DFT results

| Formula | Space group | Case | Functional | Remark | Result |
|---|---|---|---|---|---|
| ordered Cd$_{0.5}$Zn$_{0.5}$WO$_{4}$ | #3 | +4.5% shear, axes [001] and [010] | PBE | doubtful | reciprocal of the direction-averaged inverse hole effective mass 1.899 m₀ |
| ordered Zr$_{0.25}$Ti$_{0.75}$Si$_{0.5}$Ge$_{0.5}$ | #6 | ε$_{biax}$ = -1.6% in the (010) plane | r2SCAN | - | cell volume per atom 15.8 Å³/atom |